When interstitial Pt in 4H-SiC [P63mc] (4H polytype, charge -2) is calculated with DFT (r2SCAN) (remark: such values missed their lab check; the frozen core may make Si's shifts 10 to 20% too large), the Si 2p E<sub>B</sub>(defective) − E<sub>B</sub>(pristine) in the initial-state picture for an atom 2.1 Å from the defect centre is -1.84 eV, the initial-state Si 2p BE shift vs. the perfect crystal (avg. of 2 atoms, 2.3 Å from defect center) is -0.70 eV, the Si 2p E<sub>B</sub>(defective) − E<sub>B</sub>(pristine) in the initial-state picture for an atom 2.5 Å from the defect centre is -0.83 eV, the Si 2p E<sub>B</sub>(defective) − E<sub>B</sub>(pristine) in the initial-state picture for an atom 2.6 Å from the defect centre is -0.81 eV, the Si 2p E<sub>B</sub>(defective) − E<sub>B</sub>(pristine) in the initial-state picture for an atom 3.0 Å from the defect centre is -0.64 eV and the Si 2p E<sub>B</sub>(defective) − E<sub>B</sub>(pristine) in the initial-state picture for an atom 3.1 Å from the defect centre is -0.44 eV.